Within r²SCAN+D4, Si3Br7 [R-3] is found to have a net magnetic moment μ of 0.0 μB/atom.
Within GGA-PBE, Cu2Ni7Ca3 [No. 166] is found to have a net magnetic moment μ of 0.0 μB/atom.
Zn3ScP3 [No. 160] was studied in r²SCAN+rVV10, where its net magnetic moment μ equals 0.0 μB/atom.
Within r²SCAN, Nb3N5 [No. 63] is found to have a net magnetic moment μ of 0.0 μB/atom.
Within r²SCAN, Li5BC2 [No. 12] is found to have a net magnetic moment μ of 0.0 μB/atom.
Within r²SCAN, MnCoB [Pbam] is found to have a net magnetic moment μ of 1.3 μB/atom.
Within r²SCAN, BiLiO2 [No. 45] is found to have a net magnetic moment μ of 0.0 μB/atom.
Within HSE, NiNaF4 [No. 36] is found to have a net magnetic moment μ of 0.2 μB/atom.
TlNbC3N3 [No. 164] was studied in r²SCAN, where its net magnetic moment μ equals 0.0 μB/atom.
GaCu4 [No. 87] was studied in r²SCAN, where its net magnetic moment μ equals 0.0 μB/atom.
Co2Rb2O5 [No. 36] was studied in r²SCAN+U, where its net magnetic moment μ equals 0.0 μB/atom.
Gd2NiSi2 [Amm2] was studied in r²SCAN, where its net magnetic moment μ equals 3.0 μB/atom.
Within r²SCAN, InPdSrF [No. 129] is found to have a net magnetic moment μ of 0.0 μB/atom.
Within r²SCAN, CoP3 skutterudite is found to have a net magnetic moment μ of 0.0 μB/atom.
Sr3BaP2Br2 [No. 8] was studied in r²SCAN, where its net magnetic moment μ equals 0.0 μB/atom.
B3AsO6 [No. 34] was studied in r²SCAN, where its net magnetic moment μ equals 0.0 μB/atom.
Within r²SCAN, Mg3TeS2 [No. 36] is found to have a net magnetic moment μ of 0.0 μB/atom.
TcTe2Cl12 [No. 166] was studied in r²SCAN+rVV10, where its net magnetic moment μ equals 0.0 μB/atom.
MoS2 [C2/m] was studied in GGA-PBE, where its net magnetic moment μ equals 0.0 μB/atom.
Within r²SCAN+rVV10, TlKSe2 [No. 140] is found to have a net magnetic moment μ of 0.0 μB/atom.
Within r²SCAN, ScBiO3 [No. 161] is found to have a net magnetic moment μ of 0.0 μB/atom.
Within r²SCAN, Sn4SrCs2 [No. 11] is found to have a net magnetic moment μ of 0.0 μB/atom.
Al2Sc3N4 [No. 164] was studied in r²SCAN, where its net magnetic moment μ equals 0.0 μB/atom.
Co2La3SrO8 [No. 8] was studied in r²SCAN+U (remark: the magnetic order is undecided), where its net magnetic moment μ equals 0.2 μB/atom.
Ho2Cu3AgSi4 [P-4m2] was studied in r²SCAN (remark: 4f moments left out), where its net magnetic moment μ equals 0.0 μB/atom.
Within HSEsol, rock-salt BaSe [Fm-3m] is found to have a net magnetic moment μ of 0.0 μB/atom.
Within r²SCAN+rVV10, CuAgRb2Br6 [No. 139] is found to have a net magnetic moment μ of 0.0 μB/atom.
Within GGA-PBEsol, MnTiH4 [No. 141] is found to have a net magnetic moment μ of 0.0 μB/atom.
Co2Si5O12 [No. 16] was studied in r²SCAN+U, where its net magnetic moment μ equals 0.0 μB/atom.
V3SiC [No. 63] was studied in r²SCAN, where its net magnetic moment μ equals 0.0 μB/atom.
VSi2O6 [No. 12] was studied in r²SCAN+rVV10 (remark: the magnetic order is undecided), where its net magnetic moment μ equals 0.1 μB/atom.
TcReF8 [No. 123] was studied in r²SCAN+rVV10, where its net magnetic moment μ equals 0.0 μB/atom.